Simulation summary

With hybrid DFT (HSE06), we obtain for NaRh2O4H in P2_1/m a calculated direct band gap of 3.26 eV.
With DFT (r2SCAN), we obtain for MgVO3 in Cmcm a crystal density of 2.95 g/cm^3, an energy above the convex hull of competing phases of -1 meV/atom and a cohesive energy of 5.80 eV per atom.
With r2SCAN+U, we obtain for Y2CuTiO6 in P21/c a crystal density of 5.59 g/cm^3 and an energy above the convex hull of competing phases of 36 meV/atom.
Calculations on CsAuCl2 in I4/mcm with r2SCAN+rVV10 yield a heat of formation of -1.36 eV per atom.
With HSE06 with spin-orbit coupling, we obtain for chalcopyrite AlCuS2 a calculated E_gap of 3.17 eV. Experiment gives AlCuS2 (I-42d) a band gap of 3.5 eV (chalcopyrite, 298 K).
With r2SCAN+rVV10, we obtain for Nb3SnS6 in P6_322 a V/N of 20.9 Å³ per atom.
With hybrid DFT (HSE06), we obtain for AgCsCl2 in P4/mbm a calculated E_gap of 3.48 eV. In the lab, AgCsCl2 (Cmcm) shows an optical gap of 4.38 eV (powder, indirect, microcrystals grown with NaCl additive (Na/Ag = 0.5), Tauc plot).
Calculations on RbSb4F13 in I4/m with r2SCAN+D3 yield a crystal density of 4.68 g/cm^3 and an energy above the convex hull of competing phases of 72 meV/atom.